At the DFT-HSE06 level, CdCe₂N₂Te₂ (space group P4₂/nmc, no. 137) shows a computed band gap Eg of 1.31 eV.

At the DFT-HSE06 level, FeCu₂AsO₆ (space group P1, no. 1) shows a computed band gap Eg of 2.72 eV.

At the DFT-HSE06 level, magnesium thorium uranium oxide (MgThUO₆) (space group P3̄1c, no. 163) shows a computed band gap Eg of 3.74 eV.

At the DFT-HSE06 level, the Rb-K-Li-Bi compound Rb₃KLi₂Bi₂ (space group P3m1, no. 156) shows a computed band gap Eg of 0.56 eV.

According to DFT-HSE06, Na3BeAlSi2O8 (space group P21212) has a computed band gap Eg of 6.22 eV.

At the DFT-r2SCAN level, the Tb-Zn compound TbZn (space group Pm3̄m, no. 221) (remark: 4f levels left out) shows a computed band gap Eg of 0.00 eV.

At the DFT-HSE06 level, cesium thallium actinium chloride (CsTl₂AcCl₆) (space group R3, no. 146) shows a computed band gap Eg of 5.10 eV.

According to r2SCAN+rVV10, Ca₄P₂Te (space group Fd3̄m, no. 227) has a computed band gap Eg of 1.84 eV.

According to DFT-HSE06, Rb3LaCe2Se6 (space group C2/m) has a computed band gap Eg of 3.02 eV.

According to r2SCAN+rVV10, yttrium manganese telluride (Y₃MnTe) (space group P2₁/m, no. 11) has a computed band gap Eg of 0.00 eV.

Experiment gives Ga2Li2GeS6 (Fdd2) a band gap of 3.65 eV. At the DFT-HSE06 level, Ga₂Li₂GeS₆ (space group Fdd2, no. 43) shows a computed band gap Eg of 3.74 eV.

According to DFT-HSE06, barium indium tantalum oxide (BaInTaO₅) (space group C2/c, no. 15) has a computed band gap Eg of 4.28 eV.

At the DFT-HSE06 level, TiVP₂O₈ (space group P1, no. 1) shows a computed band gap Eg of 1.66 eV.

According to r2SCAN+rVV10, W2MoSe2S4 (space group P3m1) has a computed band gap Eg of 0.75 eV.

According to DFT-HSE06, CrTeS (space group R-3m) has a computed band gap Eg of 0.00 eV.

According to DFT-HSE06, NpLi₃Ge₂Se₆ (space group C2/m, no. 12) has a computed band gap Eg of 0.00 eV.